| Compound | Symmetry | Functional | Remark | Result |
|---|---|---|---|---|
| Sn₅Se₆ | C2/m | r2SCAN meta-GGA | - | volume per atom 27.7 Å^3/atom |
| TaZn₂Sb | I4̄m2 | DFT-LDA | - | calculated band gap 0.00 eV |
| InAlO₃ | R3m | r2SCAN+rVV10 | - | E_form -2.64 eV/atom |
| ZnInGaSeS2Te | P1 | r2SCAN meta-GGA | - | directional harmonic mean hole mass ⟨1/m_h*⟩⁻¹ 0.381 m₀; highest Γ-point phonon frequency of the simulation cell 328.5 cm^-1; ZnInGaSe₃Te–ZnInGaS₃Te mixing energy (P1 endmembers as reference) 1.848 meV per atom |
| Rh₅Sn | R32 | MACE-MPA-0 (machine-learned potential) | - | E_form -0.14 eV/atom |
| TaSi₅C₆ | P3m1 | rSCAN | doubtful: it includes the strain energy of another functional's geometry | E_form -0.19 eV/atom |
| YGa₂AlN₄ | Pm | rMS-RPBEl | - | CBM effective mass 0.18 m₀ |
| NbCo₂ | Fd3̄m | optB88-vdW | - | DOS near E_F (about ±0.4 eV) 1.521 states/eV per atom |